a mean-field microkinetic model on r²SCAN+rVV10//rev-vdW-DF2 (worse than guessing on published processes) run on thermal ALD of CoSi2 on Si-terminated CoSi2(111) from Co2(CO)8, then SiH3Cl, doses: 10 Pa for 2 s then 100 Pa for 10 s, with 5 s purges (remark: this model missed its lab check; growth from the precursor alone may be false; the model has no sink for the precursor's carbon, so any that stays limits growth; some by-products' volatility is assumed; unlimited, CVD-like growth from an endless supply of gas, off the film's composition, with solid C favoured; the outcome rests on a by-product's vapour pressure, which is very unsure) finished: net Co growth per cycle (300 °C) = 45 atoms/nm², net Si growth per cycle (300 °C) = 12 atoms/nm²
a mean-field microkinetic model on rev-vdW-DF2 (worse than guessing on published processes) run on thermal ALD of cobalt films on Co(0001) from CoCl2, with Zn(C2H5)2 as the second reactant, doses: 10 Pa for 2 s then 100 Pa for 10 s, with 5 s purges (remark: this model missed its lab check; growth may be false or begin too cold, as the functionals may put it too far downhill; saturation is unsure, as dense layers rebuild the surface; by-products leave only because the model's crowding weakens their binding; self-limited growth, with solid C favoured; growth may be false, as a reactant would probably just condense; growth that counts as self-limited may still rise with the dose) finished: net Co growth per cycle (200 °C) = 19 atoms/nm²